PBE gives cubic NaBaTiBiO6 in F-43m (external pressure of 6 GPa) a calculated smallest direct gap of 1.017 eV. SCAN predicts that monoclinic Ba2Bi2O5 in P21/c has a calculated smallest direct gap of 2.290 eV.